DFT results

Compound & Space group & Case & Method & Softest optical mode frequency at q = 0 (negative if unstable) [1/cm] \\
\hline
ordered ZnS$_{0.2}$Te$_{0.8}$ & R3m & - & DFT-HSE06 & 32.13 \\
O$_6$Se$_2$Sn & P2$_1$/c & (100) in-plane biaxial strain of -1.2% & SevenNet-l3i5 (machine-learned potential) & 30.83 \\